When rock salt ZrN (001) (20.5 Å thick film) is calculated with optB86b-vdW, the density of states within about 0.2 eV of the Fermi level is 0.352 states/eV per atom.
When ordered Ba₀.₅Sr₀.₅TiO₃ [R3m, No. 160] is calculated with B3LYP, the computed widest gap near the Fermi level is 4.155 eV and the computed gap between filled and empty levels is 4.155 eV. In experiments on Ba0.5Sr0.5TiO3 (alloy, Pm-3m), the optical gap is 3.96 eV (film).
When ordered W₀.₅Mo₀.₅Si₂ [C2/m, No. 12] is calculated with DFT-PBE, the density of states within about 0.2 eV of the Fermi level is 0.089 states/eV per atom.
We ran MACE-MPA-0 (machine-learned potential) on the neutral point defect Cuᵢ in ordered GaP₀.₅As₀.₅ [Cm, No. 8] (-0.75% biaxial strain in the (112̄0) plane (cubic {110}), 36-atom supercell, referenced to the pure elements) and found that its defect formation energy is 1.6 eV.
When Pd₃IrPt₂Ge₃ [Pm, No. 6] is calculated with DFT-PBEsol, the density is 13.73 g/cm³, the mean distance to the nearest neighbour is 2.479 Å, the lattice constant a is 6.357 Å, the lattice constant b is 3.682 Å, the lattice constant c is 6.364 Å and the β of the conventional cell is 114.7 °.
We ran DFT-PBEsol on Mo₃Al (010) [Immm, No. 71] (6.6 Å thick film) and found that its density of states within about 0.2 eV of the Fermi level is 0.891 states/eV per atom.
When the point defect O_S in zinc blende ZnS [F4̄3m, No. 216] (1 out of 16) is calculated with SevenNet-0 (machine-learned potential), the substitution energy is -0.5 eV.
We ran DFT-r2SCAN on a sheet of GeSb2Te4 [R3m] (2 layers) (remark: doubtful) and found that its electron affinity is 5.1 eV.